First-principles data

1. K2TcF6 (P-3, no. 147), substitutional Na on the K site, 1 out of 6: r2SCAN (remark: doubtful: the average over energy may be far from the value at the Fermi level itself, and can even change the other way) density of states within about 0.4 eV of the Fermi level 0.920 states/eV per atom
2. A15 Nb3Pt (Pm-3n), Zn substituting for Nb, 1 in 24: r²SCAN+SOC density of states within about 0.4 eV of the Fermi level 0.901 states/eV per atom